Computed values

Within PBEsol, trigonal In6N5As (space group P31m, trigonal) is found to have a lowest optical phonon frequency at Γ (imaginary shown as negative) of 69.82 cm-1. TiAgCuSn (space group F-43m) (on the lattice of TiRhCuSn) was studied in optB88-vdW (remark: doubtful), where its DOS within ~0.2 eV of E_F equals 0.857 states/eV per atom, its ⟨v_F⟩ equals 2.515 10⁵ m/s and its largest single-site spin moment (m_max) equals 0.000 μB. Ge4Se3S (space group Pm) was studied in rVV10, where its Γ-point frequency of the computational cell's topmost phonon branch equals 269.2 cm-1 and its mixing energy relative to GeSe and GeS in the Pnma structure equals 4.715 meV per atom. Within PBEsol, AuGeP (space group R3m) is found to have an effective mass of electrons of 0.14 m_e.